Computed values

According to DFT (r2SCAN), MnHf2MoN2 [P4mm] has a volumetric mass density of 11.76 g cm⁻³, an energy relative to the most stable decomposition products of 107 meV atom⁻¹, an atomization energy per atom of 6.39 eV per atom and a total DOS at the Fermi energy of 0.60 per eV per atom. At the r2SCAN+rVV10 level, AgSiTe2 [P21/c] shows a volumetric mass density of 5.50 g cm⁻³, an energy relative to the most stable decomposition products of 7 meV atom⁻¹ and an atomization energy per atom of 3.33 eV per atom. At the r2SCAN+rVV10 level, Cr2Mo2Te5 [P63/mmc] shows a volumetric mass density of 6.60 g cm⁻³, an energy relative to the most stable decomposition products of 171 meV atom⁻¹, an atomization energy per atom of 3.76 eV per atom and a total DOS at the Fermi energy of 0.41 per eV per atom. According to r2SCAN+rVV10, Pd2AuGaO5 [C2/m] has a volumetric mass density of 8.94 g cm⁻³, an energy relative to the most stable decomposition products of 34 meV atom⁻¹, an atomization energy per atom of 4.24 eV per atom and a total DOS at the Fermi energy of 0.24 per eV per atom. According to DFT (r2SCAN), Ni2Pd6Ag [I4/mmm] has a volumetric mass density of 11.16 g cm⁻³, an energy relative to the most stable decomposition products of 4 meV atom⁻¹, an atomization energy per atom of 4.12 eV per atom and a total DOS at the Fermi energy of 0.68 per eV per atom. According to DFT (r2SCAN), W9Si5 [I4/mcm] has a volumetric mass density of 14.73 g cm⁻³, an atomization energy per atom of 6.84 eV per atom and a total DOS at the Fermi energy of 0.677 per eV per atom. At the DFT (r2SCAN) level, calcite-type AlBO3 [R-3c] shows a volumetric mass density of 3.60 g cm⁻³, an energy relative to the most stable decomposition products of 2 meV atom⁻¹ and an atomization energy per atom of 6.62 eV per atom. At the DFT (r2SCAN) level, Al2Ge [Cmcm] (no spin) shows a volumetric mass density of 3.79 g cm⁻³, an atomization energy per atom of 3.67 eV per atom and a total DOS at the Fermi energy of 0.261 per eV per atom. At the DFT (r2SCAN) level, MoB2O6 [Pmn21] shows a volumetric mass density of 2.98 g cm⁻³, an energy relative to the most stable decomposition products of 61 meV atom⁻¹ and an atomization energy per atom of 6.17 eV per atom. According to DFT (r2SCAN), SrCoSb2S5 [P21/c] has a volumetric mass density of 3.92 g cm⁻³, an energy relative to the most stable decomposition products of 54 meV atom⁻¹ and an atomization energy per atom of 3.74 eV per atom. At the r2SCAN+rVV10 level, Mg5Se3S2 [Immm] shows a volumetric mass density of 3.66 g cm⁻³, an energy relative to the most stable decomposition products of 11 meV atom⁻¹ and an atomization energy per atom of 3.89 eV per atom. According to DFT (r2SCAN), Fe11Co2Rh3 [Pm-3m] has a volumetric mass density of 8.82 g cm⁻³, an energy relative to the most stable decomposition products of 23 meV atom⁻¹, an atomization energy per atom of 4.98 eV per atom and a total DOS at the Fermi energy of 0.41 per eV per atom. According to r2SCAN+rVV10, Nb3S4 [P63/m] has a volumetric mass density of 5.01 g cm⁻³, an energy relative to the most stable decomposition products of -10 meV atom⁻¹, an atomization energy per atom of 5.97 eV per atom and a total DOS at the Fermi energy of 0.46 per eV per atom. According to DFT (r2SCAN), CaTi5Ag [P21/m] has a volumetric mass density of 4.56 g cm⁻³, an energy relative to the most stable decomposition products of 91 meV atom⁻¹, an atomization energy per atom of 4.05 eV per atom and a total DOS at the Fermi energy of 0.73 per eV per atom. According to DFT (r2SCAN), MgAl2TiO6 [Pna21] has a volumetric mass density of 3.79 g cm⁻³, an energy relative to the most stable decomposition products of 27 meV atom⁻¹ and an atomization energy per atom of 6.31 eV per atom. According to DFT (r2SCAN), ZrRu2O6 [P63/mcm] has a volumetric mass density of 6.30 g cm⁻³, an energy relative to the most stable decomposition products of 159 meV atom⁻¹ and an atomization energy per atom of 5.81 eV per atom.